Simulation summary

C10H12CdN4O4 [P-1], F on O's site, site 2i at 0.13 0.29 0.89, in equilibrium with the phases into which the crystal would decompose by r²SCAN+rVV10 with HSE06 band edges → energy of defect formation with the Fermi level at the gap centre 2.43 eV
Sr2InTaO6 [P21/c], O vacancy, site 4e at 0.33 0.23 0.04 by r²SCAN with HSE06 band edges (remark: further charges may be stable) → no. of unpaired electrons for defect charge +2 0.00, no. of unpaired electrons for defect charge +1 1, no. of unpaired electrons for defect charge 0 0.00
T′-neodymium cuprate(103) surface [I4/mmm], a half-occupied layer of O termination above O and Nd, from the bulk band edges by DFT (r2SCAN) (remark: 4f levels left out) → E_vac − E_VBM 5.51 eV
Mg4TiN4(-221) surface [P-1], Mg4TiN4 termination above Mg4TiN4, from the bulk band edges by DFT (r2SCAN) → E_vac − E_CBM 1.99 eV
KSi2P3 [C2/c], Ba dopant on a K site, 8f site, fractional coordinates 0.17, 0.44, 0.43 by r²SCAN with HSE06 band edges (remark: further charges may be stable) → E(+/0) - E_VBM 1.64 eV, E_CBM - E(+/0) 0.04 eV
Ba2WO5(100) surface [Pnma], BaO2 (out of BaWO2) termination above O, W (out of BaWO2) and BaO by DFT (r2SCAN) → average surface stress (fxx + fyy)/2 (positive in tension) 0.4 N/m
CdZnTe2 [R3m], Li on Zn's site, in the growth that favours it most by r²SCAN+rVV10 with HSE06 band edges → defect formation energy ΔHD,q (q = 0, EF = EV) 0.69 eV, defect formation energy ΔHD,q (q = -1, EF = EV) 0.75 eV
kesterite-type CZTSe, Cu vacancy, lattice site 2a (0 0 0), growth environment most favourable for its incorporation by r²SCAN with HSE06 band edges → energy of defect formation with the Fermi level at the gap centre 0.34 eV
EuIrAl4Si2(100) surface [P4/mmm], Al2Si2 termination above EuIrAl2 by DFT (r2SCAN) → vacuum work function 4.45 eV
BPS4 [I222], B vacancy by r²SCAN+rVV10 with HSE06 band edges → no. of unpaired electrons for defect charge +1 0.00, no. of unpaired electrons for defect charge 0 1, no. of unpaired electrons for defect charge -1 0.00, no. of unpaired electrons for defect charge -2 1
cubic zinc sulfide, H–Na complex (H(i)–Na(Zn)) by hybrid DFT (HSE06) → E(0/2−) - E_VBM 2.82 eV, E_CBM - E(0/2−) 0.56 eV
K2NiF4-type strontium orthotitanate, Sr vacancy by r²SCAN with HSE06 band edges → no. of unpaired electrons for defect charge +3 1, no. of unpaired electrons for defect charge +2 0.00, no. of unpaired electrons for defect charge +1 1, no. of unpaired electrons for defect charge 0 0.00, no. of unpaired electrons for defect charge -2 0.00
Ti3C2N [Immm] by DFT (r2SCAN) → V/N 9.9 Å³/atom
C12H10Mn2N4O10 [P21/c] by r²SCAN+rVV10 → exfoliation energy (E_exf) 38.4 meV/Å^2, E_exfol/atom 61 meV/atom, depth of the monolayer valence band maximum below the vacuum level 4.54 eV, monolayer electron affinity 2.99 eV
LaCoB3O7(021) surface [Cmme], BO3 termination above B, from the bulk band edges by hybrid DFT (HSE06) → E_vac − E_CBM 2.40 eV
stannite-type CuZn2InSe4, Cu antisite on the Zn site, at the allowed chemical potentials that minimize its formation energy by r²SCAN with HSE06 band edges → defect formation energy ΔHD,q (q = 0, EF = EV) 0.18 eV, defect formation energy ΔHD,q (q = -1, EF = EV) 0.86 eV
Ta3Mo5(013) surface [Immm], Ta termination above Ta and Mo and, on the other side, Ta termination above Mo by DFT (r2SCAN) → avg. surface energy γs 3.53 J m⁻², isotropic part of the mean tensile surface stress 2.3 N/m
ZnGa4As4S [R3m], O on As's site, site 3a at 0 0 0.95, in the growth that favours it most by r²SCAN with HSE06 band edges → energy of defect formation with the Fermi level at the gap centre 2.01 eV
Eu2Os3B5(20-1) surface [C2], B termination above Eu by DFT (r2SCAN) → vacuum work function 2.95 eV
L10 MnIr [P4/mmm], Hf in dilute solid solution by DFT (r2SCAN) (remark: it replaces Mn) → ΔH_sol at saturation 0.78 eV, solute relaxation volume 9.6 Å³ per solute atom
Sr2Sn [Pnma], Li interstitial, at the allowed chemical potentials that minimize its formation energy by r²SCAN with HSE06 band edges → defect formation energy ΔHD,q (q = +1, EF = EV) 0.20 eV, defect formation energy ΔHD,q (q = 0, EF = EV) 0.79 eV
Ag2CdSiSe3S [Cm] by r²SCAN+rVV10 with HSE06 band edges → p-type Fermi-level pinning energy relative to the valence band maximum 0.17 eV, n-type doping limit below the CBM 0.61 eV
LaPdSn(100) surface [Pnma], La termination above Sn by DFT (r2SCAN) → vacuum work function 2.39 eV
B2 nickel monoaluminide [Pm-3m], neutral Ni vacancy, under nickel-rich conditions by DFT (r2SCAN) → unrelaxed E_form 1.19 eV, net moment change 0.0 Bohr magnetons